Computed values

Ti₅NaO₄ (P3̄m1), rich: Na / r2SCAN+rVV10 / surface energy of the lowest termination of the easiest face at the Na-rich limit: 1.16 J/m²